DFT results

Nb2PdPtGe2 in Pmc21 / LDA (remark: doubtful: it includes the strain energy of another functional's geometry) / excess enthalpy over a mechanical mixture of Pnma NbPtGe and Pnma NbPdGe -5.855 meV/atom